Simulation summary

At the HSEsol level, Pd3Cu5 in Cmmm shows a computed bandgap of 0.0 eV.